First-principles data

With HSE06 on r2SCAN geometries, we obtain for a Ga atom (bonded to 4 O; 3.93 Å from the defect) at an O vacancy holding one H (charge -1; as H on metal; the missing O was bonded to 1 Ga and 2 Zn; nearest metals Ga at 1.8 Å, Zn at 2.3 Å, Zn at 2.7 Å, In at 3.1 Å and Ga at 3.8 Å) in amorphous InGaZnO4 of low density (4.75 g/cm³) (remark: such values missed their lab check; a learned potential made the glass; metals trap two of the electrons, and in HSE06 such forms are almost never as stable as charge +1) a nuclear quadrupole coupling constant C_Q of ⁷¹Ga of -9.4 MHz.

With r2SCAN with semicore states, we obtain for a Ga atom (bonded to 5 O at 1.88 to 2.17 Å) in a-Ga2O3 (defect-free, melt-quenched sample 3) (remark: such values missed their lab check; a learned potential made the glass) a nuclear quadrupole coupling constant C_Q of ⁷¹Ga of 15.4 MHz.

Calculations on a Ga atom (bonded to 4 O and 1 H; to 5 O without the defect; 1.79 Å from the defect) at an O vacancy holding one H (charge +1; as H on metal; the missing O was bonded to 3 Ga; nearest metals Ga at 1.8 Å, Ga at 2.0 Å, Ga at 2.3 Å, Zn at 3.2 Å and Ga at 3.3 Å) in gallium zinc oxide (amorphous, 2 Ga per 1 Zn) with HSE06 on r2SCAN geometries (remark: such values missed their lab check; a learned potential made the glass) yield a nuclear quadrupole coupling constant C_Q of ⁷¹Ga of 19.0 MHz.

Calculations on a Ga atom (bonded to 4 O; 3.05 Å from the defect) at an O vacancy (charge 0; the missing O was bonded to 2 In and 2 Zn; nearest metals Zn at 1.7 Å, In at 2.2 Å, In at 2.6 Å, Zn at 3.0 Å and Ga at 3.1 Å) in amorphous In-Ga-Zn-O (In:Ga:Zn = 1:1:2) with DFT-r2SCAN (remark: such values missed their lab check; a learned potential made the glass) yield a nuclear quadrupole coupling constant C_Q of ⁷¹Ga of 11.8 MHz and a quadrupolar asymmetry parameter ηQ of 0.57.

With HSE06 on r2SCAN geometries, we obtain for a Ga atom (bonded to 4 O; to 5 O without the defect; 2.27 Å from the defect) at an O vacancy (charge 0; the missing O was bonded to 1 In and 3 Ga; nearest metals In at 1.8 Å, Ga at 1.9 Å, Ga at 2.3 Å, Ga at 2.3 Å and Ga at 3.2 Å) in indium gallium oxide (amorphous, 1 In per 2 Ga) (remark: such values missed their lab check; a learned potential made the glass) a nuclear quadrupole coupling constant C_Q of ⁷¹Ga of -18.7 MHz.

Calculations on a Ga atom (bonded to 4 O; 4.00 Å from the defect) at an O vacancy (charge +2; the missing O was bonded to 1 Ga and 3 Zn; nearest metals Zn at 2.2 Å, Ga at 2.5 Å, Zn at 2.6 Å, Zn at 2.7 Å and Zn at 3.4 Å) in amorphous In-Ga-Zn-O (In:Ga:Zn = 1:3:6) with DFT-r2SCAN (remark: such values missed their lab check; a learned potential made the glass) yield a nuclear quadrupole coupling constant C_Q of ⁷¹Ga of 24.9 MHz and a quadrupolar asymmetry parameter ηQ of 0.70.

With DFT-r2SCAN, we obtain for a Ga atom (bonded to 4 O; 3.10 Å from the defect) at an O vacancy (charge 0; the missing O was bonded to 2 In and 1 Ga; nearest metals In at 1.7 Å, In at 1.7 Å, Ga at 2.6 Å, Ga at 3.1 Å and Ga at 3.3 Å) in indium gallium oxide (amorphous, 2 In per 1 Ga) (remark: such values missed their lab check; a learned potential made the glass; it may ionize in a larger cell) a nuclear quadrupole coupling constant C_Q of ⁷¹Ga of 18.0 MHz and a quadrupolar asymmetry parameter ηQ of 0.55.

With HSE06 on r2SCAN geometries, we obtain for a Ga atom (neighbours O at 1.79, 1.87, 1.88 and 2.00 Å; nearest metal Ga at 2.84 Å; 3.25 Å from the defect) at interstitial H (charge +1; as a hydroxyl; nearest metals Ga at 2.3 Å, Zn at 2.5 Å, Zn at 2.9 Å, In at 3.0 Å and In at 3.1 Å) in amorphous In-Ga-Zn-O (In:Ga:Zn = 2:2:1) (remark: such values missed their lab check; a learned potential made the glass) a nuclear quadrupole coupling constant C_Q of ⁷¹Ga of 32.3 MHz and a quadrupolar asymmetry parameter ηQ of 0.84.